Q: What does transition-state theory on r2SCAN+rVV10 give for tetrakis(dimethylamido)hafnium adsorbed on a full inhibitor layer of aniline (bound by aniline → C6H6N* + ½ H2; 2.7 per nm²) on bare W(110) (1.48 nm² cell) (remark: not checked against measurements; with estimated vibrations)?
A: The activation energy for molecular desorption from the Arrhenius equation at 250 °C is 0.86 eV, the log10(ν_des / s⁻¹) for desorption of the intact molecule at 250 °C is 19.1, the base-10 logarithm of the rate constant for desorption of the intact molecule in s⁻¹ at 150 °C is 8.8, the base-10 logarithm of the rate constant for desorption of the intact molecule in s⁻¹ at 250 °C is 10.8 and the base-10 logarithm of the rate constant for desorption of the intact molecule in s⁻¹ at 350 °C is 12.1.

Q: What does transition-state theory on optB88-vdW//r2SCAN+rVV10 give for the reaction F* + Hf(NEtMe)4 → NEtMe* + HfF(NEtMe)3 (Hf(NEtMe)4 = tetrakis(ethylmethylamido)hafnium) on amorphous Si3N4 with 4.3 × 10¹⁴ F/cm² and 4.3 × 10¹⁴ NH/cm² (10 Pa gas pressure, 1.16 nm² cell) (remark: r2SCAN+rVV10 missed its lab check on sticking probabilities; crowded by its periodic images; its edge-sharing tetrahedra may be unusually reactive; one patch of a glass that a learned potential made; the slab has a lower form; with estimated vibrations)?
A: The log10 of the net turnover frequency in s⁻¹ at 150 °C, neglecting competing reactions is 0.1, the log10 of the net turnover frequency in s⁻¹ at 250 °C, neglecting competing reactions is -1.0, the log10 of the net turnover frequency in s⁻¹ at 350 °C, neglecting competing reactions is -1.6 and the log10 of the net turnover frequency in s⁻¹ at 450 °C, neglecting competing reactions is -2.1.

Task: estimate the transition-state theory on HSE06-D3(BJ)//r2SCAN+rVV10 result for the reaction O-H* + Hf(NMe2)4 → O-Hf(NMe2)3* + HNMe2 (Hf(NMe2)4 = tetrakis(dimethylamido)hafnium) at a full inhibitor layer of pinacolborane (bound by HBpin + H* → BC6H12O2* + H2; 3.3 per nm²), less one molecule per cell, on OH-terminated amorphous HfO2 (6.7 OH nm⁻²) (10 Pa gas pressure, 1.19 nm² cell) (remark: not checked against measurements; a surface atom is drawn up, over an unknown barrier; an unconfirmed saddle; one patch of a glass that a learned potential made; the separated products may be too high; with estimated vibrations).
Answer: log10 of the net turnover frequency in s⁻¹ at 150 °C, neglecting competing reactions -31.0, log10 of the net turnover frequency in s⁻¹ at 250 °C, neglecting competing reactions -26.1 and log10 of the net turnover frequency in s⁻¹ at 350 °C, neglecting competing reactions -22.7

Task: estimate the transition-state theory on r2SCAN+rVV10 result for H2 adsorbed on AlN(0001), with NH2 on three in four of the top Al atoms and NH3 on the rest, carrying the product of N-H* + Ru(EtCp)(dmpd) → N-Ru(EtCp)* + Hdmpd (1.00 nm² supercell) (remark: not checked against measurements; the polar slab has an unscreened field; the precursor's own reaction is doubtful).
Answer: activation energy for molecular desorption from the Arrhenius equation at 250 °C 0.04 eV, log10(ν_des / s⁻¹) for desorption of the intact molecule at 250 °C 12.0, base-10 logarithm of the rate constant for desorption of the intact molecule in s⁻¹ at 150 °C 11.5, base-10 logarithm of the rate constant for desorption of the intact molecule in s⁻¹ at 250 °C 11.6, base-10 logarithm of the rate constant for desorption of the intact molecule in s⁻¹ at 350 °C 11.7 and base-10 logarithm of the rate constant for desorption of the intact molecule in s⁻¹ at 450 °C 11.7